{"formula": "HfN", "sg": "Fm-3m", "case": "Ga migration by the interstitial mechanism", "xc": "RPBE on r2SCAN geometries", "remark": "not checked against measurements; a lower path may be missing", "migration barrier (in all three dimensions) [eV]": 3.30, "solution energy at the highest saddle (against bulk Ga) [eV]": 11.44, "migration barrier as a true interstitial, never resting on a host atom's site [eV]": 0.27}
{"formula": "diffusion of B on interstitial sites along the (131) twin boundary in TiSi2 of C54 type", "case": "lattice parameters labelled so that a < b < c", "xc": "RPBE", "remark": "not checked against measurements", "migration barrier (along [10-1]) [eV]": 1.81, "migration barrier (in the plane, perpendicular to [10-1]) [eV]": 1.81, "migration barrier in the easiest direction minus the bulk's [eV]": 0.21, "migration barrier in the easiest direction minus the bulk's, plus the segregation energy [eV]": -0.10}
{"formula": "TaN", "sg": "P-62m, No. 189", "case": "interstitial tungsten diffusion", "xc": "HSE06 on r2SCAN geometries", "remark": "not checked against measurements; a hybrid on so coarse a k-mesh is unreliable in a metal", "migration barrier (within the (001) plane) [eV]": 2.39}
{"formula": "RhSi", "sg": "Pnma, No. 62", "case": "scandium diffusion by exchange with a vacancy, Rh sublattice, paired with V_Rh, lattice parameters b < a < c", "xc": "RPBE on r2SCAN geometries", "remark": "not checked against measurements; an upper bound; activation energies built on it missed their lab check", "migration barrier (along [010]) [eV]": 2.80, "upper bound on the migration barrier (within the (001) plane) [eV]": 2.81, "upper bound on the migration barrier (in all three dimensions) [eV]": 3.23, "top of the highest hop in which the guest moves (above the lowest guest-vacancy pair) [eV]": 1.50}